ordered CdTe0.25Se0.75 [Pmm2, orthorhombic], point defect Sn_Se
functional: the study of a defect (r2SCAN+rVV10, along one configuration coordinate)
full width at half-maximum (FWHM) of the defect-related PL band at room temperature: 0.32 eV
Huang-Rhys factor of the defect: 29.8

TaPd2Cu [Pmmn], (001) surface
functional: DFT (r2SCAN)
r2SCAN molecular adsorption energy of H2O: -0.72 eV

PrMoN2 [Pnma]
functional: hybrid DFT (HSE06)
remark: 4f levels left out
calculated energy gap: 0.0 eV

Ca3SiBr2 [Immm]
functional: r2SCAN+rVV10
mean atomic volume: 28 Å³ per atom

YAgBi2 [P4/nmm, tetragonal], (112) face
functional: DFT (r2SCAN)
work function Φ: 4.3 eV

rock-salt InP [Fm-3m], interstitial N
functional: DFT (r2SCAN)
remark: sensitive to the k-mesh
binding energy of a single interstitial N atom: -0.56 eV

CaBi2 [C2/m, monoclinic]
functional: r2SCAN+rVV10
particle elongation (Gibbs–Wulff construction): 1.42
equilibrium morphology flatness: 1.057
fraction of the Wulff shape covered by the predominant {hkl} family: 33 %
area-averaged γ of the equilibrium crystal shape (ECS): 0.43 J/m2
5 nm particle formation energy: -0.401 eV/atom
Wulff crystal sphericity: 0.88

Fe3Al3Si2 [P-1], (10-1) surface
functional: RPBE
remark: on (10−1), next to Al, Fe and Si
RPBE energy barrier for dissociative chemisorption of N2(g): 1.02 eV
dissociation barrier of adsorbed N2 (RPBE): 1.89 eV
N2 dissociation TS energy (RPBE): 1.02 eV

BaCo2Ge2 [I4/mmm, tetragonal], (001) face
functional: DFT (r2SCAN)
E_ad of H using r²SCAN: -0.12 eV
E_ad of S using r²SCAN: -1.93 eV
r2SCAN adsorption energy of H relative to that of S: 1.81 eV

Sc6S5 [C2/m, monoclinic]
functional: r2SCAN+rVV10
particle elongation (Gibbs–Wulff construction): 1
equilibrium morphology flatness: 1
fraction of the Wulff shape covered by the predominant {hkl} family: 67 %
area-averaged γ of the equilibrium crystal shape (ECS): 0.875 J/m2
5 nm particle formation energy: -1.811 eV/atom
Wulff crystal sphericity: 0.81

Y2GaSn [P21/m, monoclinic], (20-1) face
functional: DFT (PBEsol)
work function Φ: 3.4 eV

CuAlP2S6 [R3, rhombohedral]
functional: DFT (r2SCAN)
energy separation to the next conduction band at the CBM: 1.21 eV
minimum splitting between the top two valence bands near the VBM: 0.00 eV
minimum eigenvalue of the hole effective-mass tensor: 0.89 m0
energy separation between the VBM and the opposite-spin valence band edge: 0.00 eV
energy separation to the next band at the valence band maximum: 0.33 eV

La3Sc5O12 [Ia-3d, cubic], point defect Zn_Sc
functional: r2SCAN, against HSE06's band edges
energy of the defect's acceptor level (E_VBM = 0): 1.15 eV

YThZn17 [R3m, rhombohedral]
functional: DFT (r2SCAN)
mean atomic volume: 16 Å³ per atom

CdBeTe2 [Pna21, orthorhombic], (320) face
functional: r2SCAN+rVV10
surface energy γ: 0.4 J/m2

GeTe7S8O32 [P1, triclinic]
functional: hybrid DFT (HSE06)
net magnetization: 0.0 μB per atom